Calculated properties

When HfSeTe [No. 12] (Cm-ordered, unlike-pair fraction 58%) is calculated with PBE+D3(BJ), the mass per unit volume is 7.959 g cm⁻³ and the mean nearest-neighbour distance is 2.733 Å. We ran GGA-PBEsol on Ti2MoNi [No. 123] and found that its mass per unit volume is 7.309 g cm⁻³, its mean nearest-neighbour distance is 2.641 Å, its unit-cell parameter a is 3.090 Å, its lattice parameter c is 5.960 Å and its average distance from the Ni site to its 8 nearest neighbors is 2.637 Å. When SrGeAs2 [No. 156] is calculated with PBE+D3(BJ), the mass per unit volume is 4.132 g cm⁻³, the mean nearest-neighbour distance is 2.543 Å, the unit-cell parameter a is 4.239 Å, the lattice parameter c is 8.007 Å and the average distance from the Sr site to its 3 nearest neighbors is 2.884 Å. When tetragonal WO3 [No. 129] is calculated with GGA-PBE, the mass per unit volume is 6.712 g cm⁻³, the mean nearest-neighbour distance is 1.841 Å, the unit-cell parameter a is 5.366 Å and the lattice parameter c is 3.984 Å. Experiment gives it a = 5.25, c = 3.915 Å (tetragonal, above 700 °C). Experiment gives WO3 (P21/c) a density of 7.16 g/cm³ (specific gravity). When W5B2Si [No. 140] is calculated with GGA-PBEsol, the mass per unit volume is 16.06 g cm⁻³, the mean nearest-neighbour distance is 2.330 Å, the unit-cell parameter a is 6.044 Å, the lattice parameter c is 10.97 Å and the first-shell ⟨d⟩ at the W site is 2.564 Å. We ran GGA-PBE on IrSi [No. 221] and found that its mass per unit volume is 13.49 g cm⁻³, its mean nearest-neighbour distance is 2.602 Å, its unit-cell parameter a is 3.004 Å and its average distance from the Si site to its 8 nearest neighbors is 2.602 Å. Experiment gives IrSi (MnP type, Pnma) a density of 13.067 g/cm³ (X-ray density). When CdZnSSe [R3m] is calculated with DFT-LDA, the mass per unit volume is 5.251 g cm⁻³, the mean nearest-neighbour distance is 2.375 Å, the unit-cell parameter a is 4.008 Å, the lattice parameter c is 19.69 Å and the average distance from the Zn site to its 4 nearest neighbors is 2.402 Å. When CuGe2 [No. 140] (input structure in space group I4/mcm) is calculated with GGA-PBEsol, the mass per unit volume is 7.360 g cm⁻³, the mean nearest-neighbour distance is 2.602 Å, the unit-cell parameter a is 6.070 Å, the lattice parameter c is 5.114 Å and the shortest Cu nearest-neighbor distance is 2.557 Å.